Computed values

Pd5Au2 (C2/c)
functional: r2SCAN
volume: 16 Å³/atom

Ti8Ta (I4/mmm, #139)
functional: r2SCAN
volume: 17 Å³/atom

C4H12AgNSe5 (Cc)
functional: r²SCAN+rVV10
volume: 14 Å³/atom

PuPd2GeSi (I4mm, #107)
functional: r2SCAN
volume: 18 Å³/atom

Sr3Ga2SbO9 (P-3m1, #164)
functional: r2SCAN
volume: 12 Å³/atom

Sc4AsSe2S (P2/m, #10)
functional: r2SCAN
volume: 20 Å³/atom

YNi2In3 (Cmcm, #63)
functional: r2SCAN
volume: 19 Å³/atom

Ra2AcUO6 (Fm-3m, #225)
functional: r²SCAN+U
volume: 19 Å³/atom

GdAgTe2 (P-42_1m, #113)
functional: r²SCAN+rVV10
volume: 30 Å³/atom

C14H14CdN2O5 (P-1, #2)
functional: r²SCAN+rVV10
volume: 9 Å³/atom

AgCd2PuO6 (R3, #146)
functional: r²SCAN+U
volume: 14 Å³/atom

MoSe4Br (P-1)
functional: r²SCAN+rVV10
volume: 25 Å³/atom

NiAuSe2 (P63/mmc)
functional: r2SCAN
volume: 20 Å³/atom

CaAg4Zn (Pmma, #51)
functional: r2SCAN
volume: 20 Å³/atom

Sr4MgTi3O12 (Im-3m, #229)
functional: r2SCAN
volume: 12 Å³/atom

Cu4AgAu5 (P4/mmm, #123)
functional: r2SCAN
volume: 15 Å³/atom